| Compound | Space group | observed | Theory | Theoretical density [g/cm3] | Signed distance to the hull of all other phases (positive above) [meV/atom] | Energy of cohesion [eV per atom] |
|---|---|---|---|---|---|---|
| Sc₂Se₃ | R3̄ | Sc2Se3 (Fddd): cohesive energy 4.91 eV per atom (heats of formation); Sc2Se3 (Sc2S3 type, orthorhombic, Fddd): density 4.55 g/cm³ (298 K) | r²SCAN | 4.43 | 33 | 5.06 |